Computed values

intermetallic Zn₇Cu in Fmmm, #69 by HSE12 (remark: without LO-TO splitting) => maximum zone-center phonon frequency (no LO-TO splitting) 200 1/cm
TiWMoCo in Imm2, on the lattice of TiNbMoCo by DFT (r2SCAN) => Poisson's ratio (Voigt–Reuss–Hill average) 0.321, polycrystalline longitudinal elastic wave velocity vl 5.382 km/s, polycrystalline transverse sound velocity 2.762 km/s, Debye temperature from elastic constants 373.5 K
intermetallic Sc₃Cu in Cmcm, #63 by DFT (PBEsol) => V/N 20 Å³/atom
Mn3Sn in Fm-3m by DFT (PBEsol) (remark: not the ground state) => orbital magnetic moment of the most magnetic element 0.009 μ_B
LaAgPb in P63mc by PET-MAD-S 1.6 (machine-learned potential) => c44 33.94 GPa, Poisson's ratio (Voigt–Reuss–Hill average) 0.309, polycrystalline longitudinal elastic wave velocity vl 3.222 km/s, polycrystalline transverse sound velocity 1.694 km/s, Debye temperature from elastic constants 186.7 K
calcium squarate in I4₁/amd, #141, uniaxial strain ε = -1.6% along [100] by DFT (PBEsol) => theoretical direct band gap 3.725 eV
Mg₄S₂SeTe in P3m1, #156 by GW (G₀W₀@PBE) => theoretical bandgap energy 2.8 eV
tungsten iron arsenide W₂Fe₃As in P6₃/mmc, #194 by PET-OMat-S (machine-learned potential) => lowest zone-centre optic mode frequency (negative when imaginary) 72.84 1/cm
BaLuP₂O₈ in P-3m1, #164 by DFT (PBEsol) (remark: without LO-TO splitting) => maximum zone-center phonon frequency (no LO-TO splitting) 1010 1/cm
AuSi₄Sb₂ in C2/m, #12, biaxially strained by +2% in the (001) plane by hybrid DFT (HSE06) => theoretical bandgap energy 0.0 eV
intermetallic Re₅Fe₃ in Cmmm, #65 by hybrid DFT (HSE06) => theoretical bandgap energy 0.0 eV
Nb16CuPt in Cmmm, +2.4% biaxial strain in the (010) plane by DFT (PBEsol) => D(E) averaged from about 0.4 eV below to about 0.4 eV above EF 0.975 states/eV per atom, strain energy per atom 13.01 meV/atom, mean biaxial stress (tension positive) 4.785 GPa